Simulation summary

formula, symmetry, functional, lightness (L*), CIELAB red-green coordinate a*, b* (CIELAB color), chroma C*
La2Zn2Si3, "Cmcm, no. 63", DFT (r2SCAN), 78, 0.00, 3, 3
TiVPd, "P4/nmm, no. 129", DFT (r2SCAN), 80, -1, 3, 3
La2HfCo, Pnma, DFT (r2SCAN), 82, 2, -2, 2
Y8Si3Te4Se, R-3m, r2SCAN+rVV10, 65, 2, 3, 4
Ca2Ni3Cu, "R-3m, no. 166", DFT (r2SCAN), 80, 2, 6, 7
Sr3Cu8Zn3, Immm, DFT (r2SCAN), 85, 1, 9, 9
PdAu3In2, "C2/m, no. 12", DFT (r2SCAN), 87, 1, 8, 8
Mg4PtAg3, "P4/mmm, no. 123", DFT (r2SCAN), 89, 3, 1, 3
AgTeSe3, C2/m, r2SCAN+rVV10, 81, -1, -1, 1
Ti2PtAs2, "P63/mmc, no. 194", DFT (r2SCAN), 76, -3, 10, 10
LiAcAgGe2, "I-4m2, no. 119", DFT (r2SCAN), 70, 1, -1, 1
Ti4N3, "Cmmm, no. 65", DFT (r2SCAN), 82, 0.00, 3, 3
Sr2Ir2Zn3, C2/m, DFT (r2SCAN), 78, -1, 8, 8
molybdenum disilicide (MoSi2), "Pnma, no. 62", DFT (r2SCAN), 73, -1, -4, 4
ScNi2Au, "P4/mmm, no. 123", DFT (r2SCAN), 83, 0.00, 2, 2
β-cerium disulfide, -, DFT (r2SCAN), 61, -2, -1, 3